Simulation summary

L12 Mg3In(110) slab / DFT (r2SCAN) / surface energy 0.71 J/m2
B2 YIr (Pm-3m), (110) surface / DFT (r2SCAN) / surface energy 1.54 J/m2
Na2CuAs(100) slab (Cmcm, #63) / DFT (r2SCAN) / surface energy 0.42 J/m2
LaZn2Al2(110) slab (I4/mmm, #139) / DFT (r2SCAN) / surface energy 1.31 J/m2
Ta4Ga3C3(0001) slab (P-3m1, #164), terminated at a different atomic plane / DFT (r2SCAN) / surface energy 0.81 J/m2
YTa4C5(001) slab (I4/m, #87) / DFT (r2SCAN) / surface energy 1.30 J/m2
AgAuZn2(110) slab (Fm-3m, #225) / DFT (r2SCAN) / surface energy 0.95 J/m2
tetragonal VIr(110) slab / DFT (r2SCAN) / surface energy 3.12 J/m2
Ti3NbAl2(112) slab (I4/mmm, #139) / DFT (r2SCAN) / surface energy 2.20 J/m2
LaNi (Cmcm), (010) surface, no spin / DFT (r2SCAN) / surface energy 0.60 J/m2
NbRu2Be(311) slab (Fm-3m, #225) / DFT (r2SCAN) / surface energy 2.76 J/m2
WNiIr(013) slab (Imm2, #44), nonmagnetic calculation / DFT (r2SCAN) / surface energy 2.89 J/m2
L12 Cu3Al(100) slab / DFT (r2SCAN) / surface energy 1.77 J/m2
Re2Al(001) slab (I4/mmm, #139) / DFT (r2SCAN) / surface energy 2.96 J/m2
ScReSi(11-21) slab (P-62m, #189) / DFT (r2SCAN) / surface energy 2.14 J/m2
ScNi2Zn(111) slab (Fm-3m, #225), nonmagnetic calculation / DFT (r2SCAN) / surface energy 1.77 J/m2
Sc2OsCu (Fm-3m), (331) surface / DFT (r2SCAN) / surface energy 1.80 J/m2
NaNdS2 (R-3m), (10-17) surface / DFT (r2SCAN) / surface energy 0.52 J/m2
cubic antiperovskite Ba3SnO(110) slab / DFT-PBE / surface energy 0.42 J/m2